r2SCAN meta-GGA run on monoclinic Ba₃Rh₄Zn₂ (space group C2/m) finished: CIE 1976 lightness = 76, redness (a*) = 3, CIELAB b* = 0.00, chroma in the CIE L*a*b* colour space = 3
r2SCAN meta-GGA run on trigonal Ag₇Al₂ (space group P3̄m1) finished: CIE 1976 lightness = 90, redness (a*) = 11, CIELAB b* = 32, chroma in the CIE L*a*b* colour space = 33
r2SCAN meta-GGA run on tetragonal CaPd₂PtB (space group P4/mmm) finished: CIE 1976 lightness = 80, redness (a*) = -1, CIELAB b* = 6, chroma in the CIE L*a*b* colour space = 6
r2SCAN meta-GGA run on LaRuIrGa2 (space group I-4m2) finished: CIE 1976 lightness = 78, redness (a*) = -1, CIELAB b* = 8, chroma in the CIE L*a*b* colour space = 8